Simulation summary

ZnBe$_3$Se$_4$ in Pmn2$_1$, carriers: holes by HSE06 with spin-orbit coupling where it matters, averaged at 300 K, over all directions => ⟨m$_h$*⟩ (HSE06) 0.63 m₀